Simulation summary

When S-decorated O vacancy near the interface of amorphous Al2O3 on amorphous InGaZnO4 (depth in a-InGaZnO4 = 0.2 Å, relative to interface 1) is calculated with HISS (remark: one site in one model; the glass itself may hold the carrier; includes a wider rearrangement of the stack; the same calculation in HSE06 missed its lab check), the thermodynamic charge-state transition energy (+4/+2) measured from the valence band top of amorphous InGaZnO4 is 2.70 eV. We ran HSE on an O vacancy near the interface of amorphous SiO2 on amorphous InGaZnO4 (model 2) (1.2 Å into the amorphous InGaZnO4 from interface 1) (remark: one site in one model; a metastable level; the glass itself may hold the carrier; this method missed its lab check) and found that its thermodynamic charge-state transition energy (+1/0) measured from the valence band top of amorphous InGaZnO4 is 2.13 eV. When O_i point defect near the interface of a-HfO2 on a-InGaZnO4 (0.5 Å into the amorphous HfO2 from interface 1, bonded to 1 O + 1 Zn at charge +2, bonded to 1 Hf + 1 In + 1 Zn at charge -2) is calculated with HISS (remark: one site in one model; its depth differs with its charge; the same calculation in HSE06 missed its lab check), the thermodynamic charge-state transition energy (+1/0) measured from the valence band top of amorphous InGaZnO4 is 1.65 eV.